Simulation summary

monoclinic ordered YAl0.5Ga0.5O3 (P21/c) / hybrid DFT (HSE06) / theoretical density 5.837 g/cm3 / avg. NN distance r_NN 1.983 Å / lattice parameter along the a axis 5.207 Å / b-axis lattice constant 5.436 Å / c lattice constant 9.086 Å / conventional-cell β 124.9 deg
Sc2LaNi (P4mm) / DFT (r2SCAN) / theoretical density 5.077 g/cm3 / avg. NN distance r_NN 2.939 Å / lattice parameter along the a axis 3.342 Å / c lattice constant 8.418 Å / mean distance between the Sc site and its first-shell neighbors 3.272 Å
AgPtCu4 (F-43m) / DFT (r2SCAN) / theoretical density 11.84 g/cm3 / avg. NN distance r_NN 2.535 Å / lattice parameter along the a axis 6.786 Å / mean bond length between the Ag site and its 16 nearest neighbours 2.845 Å
monoclinic SrGeN2O8 (C2/m) / DFT (r2SCAN) / theoretical density 4.084 g/cm3 / avg. NN distance r_NN 1.507 Å / lattice parameter along the a axis 7.432 Å / b-axis lattice constant 4.805 Å / c lattice constant 7.260 Å / conventional-cell β 97.19 deg
monoclinic Bi8PdRh3 (C2/m) / DFT (r2SCAN) / theoretical density 11.53 g/cm3 / avg. NN distance r_NN 2.893 Å / lattice parameter along the a axis 9.530 Å / b-axis lattice constant 9.538 Å / c lattice constant 7.028 Å / conventional-cell β 109.7 deg
tetragonal TiPtZn (P4mm) / DFT (r2SCAN) / theoretical density 11.49 g/cm3 / avg. NN distance r_NN 2.706 Å / lattice parameter along the a axis 2.834 Å / c lattice constant 11.09 Å / mean distance between the Pt site and its first-shell neighbors 2.873 Å
orthorhombic Sr2Y2AgAuSe2Te4 (Amm2) / hybrid DFT (HSE06) / theoretical density 6.383 g/cm3 / avg. NN distance r_NN 2.825 Å / lattice parameter along the a axis 10.86 Å / b-axis lattice constant 4.367 Å / c lattice constant 14.55 Å / Au–neighbour distance averaged over the 4 closest atoms 2.710 Å
Sb2Se3 (P-1) / rVV10 / theoretical density 5.050 g/cm3 / avg. NN distance r_NN 2.650 Å / lattice parameter along the a axis 6.628 Å / b-axis lattice constant 9.126 Å / c lattice constant 10.80 Å / mean bond length between the Se site and its 2 nearest neighbours 2.663 Å [observed: Sb2Se3 (orthorhombic, Pnma): density = 5.81 g/cm³ (298 K)]
cubic Sr2MnSO6 (Fm-3m) / DFT (r2SCAN) (remark: not the ground state) / theoretical density 5.356 g/cm3 / avg. NN distance r_NN 1.939 Å / lattice parameter along the a axis 7.630 Å / mean bond length between the S site and its 6 nearest neighbours 1.694 Å
tetragonal Y4RuCo (I422) / DFT (r2SCAN) / theoretical density 5.965 g/cm3 / avg. NN distance r_NN 2.933 Å / lattice parameter along the a axis 6.782 Å / c lattice constant 6.242 Å / mean bond length between the Y site and its 4 nearest neighbours 2.933 Å
tetragonal MgSO4 (I-4) / hybrid DFT (HSE06) / theoretical density 1.896 g/cm3 / avg. NN distance r_NN 1.536 Å / lattice parameter along the a axis 5.252 Å / c lattice constant 7.643 Å / mean bond length between the S site and its 4 nearest neighbours 1.458 Å [observed: MgSO4 (phase not stated): density = 2.96 g/cm³]
orthorhombic Cs4Au2BiSb (Amm2) / DFT (r2SCAN) / theoretical density 5.981 g/cm3 / avg. NN distance r_NN 3.179 Å / lattice parameter along the a axis 7.379 Å / b-axis lattice constant 11.82 Å / c lattice constant 7.998 Å / mean bond length between the Bi site and its 2 nearest neighbours 2.751 Å
triclinic ordered ReAs1.5P2.5 (P1) / DFT (r2SCAN) / theoretical density 7.236 g/cm3 / avg. NN distance r_NN 2.311 Å / lattice parameter along the a axis 5.374 Å / b-axis lattice constant 6.181 Å / c lattice constant 6.200 Å / mean bond length between the Re site and its 6 nearest neighbours 2.424 Å
monoclinic ordered AsSeI0.25Br0.75 (Cm) / r²SCAN+D3(BJ) / theoretical density 4.912 g/cm3 / avg. NN distance r_NN 2.605 Å / lattice parameter along the a axis 12.99 Å / b-axis lattice constant 7.625 Å / c lattice constant 9.227 Å / conventional-cell β 133.4 deg
trigonal ZrMo3CN3 (P3m1) / DFT (r2SCAN) / theoretical density 8.448 g/cm3 / avg. NN distance r_NN 2.183 Å / lattice parameter along the a axis 2.925 Å / c lattice constant 11.49 Å / mean bond length between the Zr site and its 6 nearest neighbours 2.308 Å
monoclinic Ta2CrMn2V (C2/m) / DFT (r2SCAN) (remark: doubtful) / theoretical density 11.38 g/cm3 / avg. NN distance r_NN 2.573 Å / lattice parameter along the a axis 8.423 Å / b-axis lattice constant 5.001 Å / c lattice constant 4.845 Å / conventional-cell β 124.8 deg
monoclinic ordered WNbSi1.5Ge0.5 (Pm) / DFT (r2SCAN) / theoretical density 9.395 g/cm3 / avg. NN distance r_NN 2.549 Å / lattice parameter along the a axis 5.280 Å / b-axis lattice constant 3.177 Å / c lattice constant 7.484 Å / conventional-cell β 90.02 deg
Cr2Ni3Pt3 (Fmmm) / DFT (r2SCAN) / theoretical density 13.71 g/cm3 / avg. NN distance r_NN 2.634 Å / lattice parameter along the a axis 7.342 Å / b-axis lattice constant 7.554 Å / c lattice constant 7.558 Å / Pt–neighbour distance averaged over the 12 closest atoms 2.646 Å
hexagonal MnGa2In6 (P-62m) / DFT (r2SCAN) / theoretical density 7.076 g/cm3 / avg. NN distance r_NN 2.864 Å / lattice parameter along the a axis 7.653 Å / c lattice constant 4.087 Å / mean distance between the In site and its first-shell neighbors 3.254 Å
orthorhombic Mg3STe2 (Imm2) / DFT (r2SCAN) / theoretical density 3.366 g/cm3 / avg. NN distance r_NN 2.576 Å / lattice parameter along the a axis 4.380 Å / b-axis lattice constant 13.19 Å / c lattice constant 6.152 Å / mean bond length between the Mg site and its 4 nearest neighbours 2.687 Å
tetragonal Sc6Co4NiPd (I4/mmm) / DFT (r2SCAN) / theoretical density 5.809 g/cm3 / avg. NN distance r_NN 2.722 Å / lattice parameter along the a axis 4.492 Å / c lattice constant 19.00 Å / Pd–neighbour distance averaged over the 14 closest atoms 2.954 Å / Ni–neighbour distance averaged over the 14 closest atoms 2.952 Å
trigonal Sn5GeSi3C3 (P31m) / DFT (r2SCAN) / theoretical density 5.283 g/cm3 / avg. NN distance r_NN 2.274 Å / lattice parameter along the a axis 6.634 Å / c lattice constant 6.486 Å / mean nearest-neighbor distance d_NN(Ge) 2.126 Å / mean nearest-neighbor distance d_NN(Sn) 2.280 Å
monoclinic ordered Pb2MgS1.5Se1.5 (C2/m) / DFT (r2SCAN) / theoretical density 6.649 g/cm3 / avg. NN distance r_NN 2.789 Å / lattice parameter along the a axis 7.185 Å / b-axis lattice constant 12.56 Å / c lattice constant 7.191 Å / conventional-cell β 111.3 deg
monoclinic Ba4Tl3InSb4 (Cm) / DFT-PBEsol / theoretical density 6.609 g/cm3 / avg. NN distance r_NN 3.167 Å / lattice parameter along the a axis 23.73 Å / b-axis lattice constant 4.802 Å / c lattice constant 8.305 Å / conventional-cell β 110.5 deg